| crystal | space group | case | method | remark | result |
|---|---|---|---|---|---|
| Ga$_2$Ir$_2$ScMg | P$\bar{3}$m1 | (11$\bar{2}$0)-oriented surface, 6.5 Å thick | r2SCAN | - | average nearest-neighbor distance 2.572 Å; separation of the film's two opposite outermost atomic planes 4.662 Å; minimum atomic pair distance r$_{min}$ 2.422 Å |
| Hg$_5$CdTe$_6$ | P31m | - | HSE06 | - | heat of formation -0.3 eV/atom |
| Al$_4$Ni$_3$Ru$_3$Nb$_2$ | P1 | Nb$_\text{Ru}^{0}$ center (site 1 of 3), relative to the pure elements, supercell of 36 atoms | BEEF-vdW | doubtful: it includes the strain energy of another functional's geometry | E$_{form}$ 1.2 eV |
| Zn$_5$Mg$_3$S$_5$Se$_3$ | Pm | In$_\text{Zn}$ center (site 4 of 5), sublattice concentration 1/10 | r²SCAN+D3(BJ) | doubtful: it includes the strain energy of another functional's geometry | substitution energy E$_{sub}$ 1.8 eV |
| PdCu3Ag5 | Imm2 | - | PBEsol | - | electronic DOS in a window of about ±0.4 eV centered on the Fermi energy 0.272 states/eV per atom; mixing enthalpy with respect to I4/mmm PdCu$_8$ and I4/mmm PdAg$_8$ 67.42 meV/atom |
| Ir$_2$Fe | P2$_1$/m | V$_\text{Fe}^{0}$ center, periodic cell with 24 atoms | HSE06 | - | electronic DOS in a window of about ±0.4 eV centered on the Fermi energy 0.594 states/eV per atom; spin polarization near the Fermi level -1.59 %; total magnetic moment per cell 2.11 μB; maximum local spin moment 3.504 μB |
| ZnCuLaMg | F$\bar{4}$3m | - | HISS | - | computed VBM–CBM gap 0.0 eV |
| NiPd$_4$Fe$_4$ | I4/mmm | (100)-oriented surface, 8.0 Å thick | HSE06 | doubtful: it includes the strain energy of another functional's geometry | E$_{surf}$ 1.6 J/m² |
| Cu2SnCl6 | R-3 | sheet, 2 layers | r²SCAN+D3(BJ) | - | E$_{vac}$ − E$_{CBM}$ 5.1 eV |
| GaIn$_7$P$_7$Sb | Cm | Ga$_\text{In}^{0}$ center (site 4 of 7), relative to the pure elements, supercell of 32 atoms | SevenNet-l3i5 (machine-learned potential) | - | E$_{form}$ -0.4 eV |
| Pd2NiAu | P4/mmm | (110) surface, 5.9 Å film | r2SCAN | - | computed VBM–CBM gap 0.0 eV |
| SnCa$_2$GeTe$_4$ | P2/m | - | HISS | - | computed widest gap in the density of states around E$_F$ 1.797 eV; computed HOMO-LUMO energy gap ΔE$_{HL}$ 1.797 eV |
| ThRhSb | F-43m | Se substituting for Sb, 1 in 8 | PBEsol | - | computed widest gap in the density of states around E$_F$ 0.457 eV; computed HOMO-LUMO energy gap ΔE$_{HL}$ 0.000 eV |
| Ga3AlPSb3 | P3m1 | - | SevenNet-l3i5 (machine-learned potential) | - | lowest zone-centre optic mode frequency (negative when imaginary) 37.18 1/cm |
| Ga$_5$P$_4$Sb | Cm | V$_\text{Ga}^{0}$ center (site 5 of 5), relative to the pure elements, supercell of 30 atoms | HSE06 | doubtful: it includes the strain energy of another functional's geometry | E$_{form}$ 4.8 eV |
| CuScCaS$_2$Te | Cmcm | Te$_\text{S}^{0}$ center, relative to the pure elements, supercell of 36 atoms | PBEsol | - | E$_{form}$ 1.2 eV |